DFT results

formula, symmetry, theory, ΔH_f [eV atom⁻¹]
Al4BP5, I-4m2, r2SCAN, -0.53